Computed values

SnSe (tin selenide) in P63mc, no. 186 by r²SCAN → energy relative to the I4/mmm phase 120.6 meV/atom
PuGa in Pm-3m by WC (remark: doubtful: it includes the strain energy of another functional's geometry) → energy relative to the I4/mmm phase 89.59 meV/atom